[RPBE] palladium(111) slab, 15.7 Å thick (remark: doubtful: it includes the strain energy of another functional's geometry): surface energy = 1.07 J/m² [measured: Pd (fcc, Fm-3m): mean surface energy = 2.1 J/m²]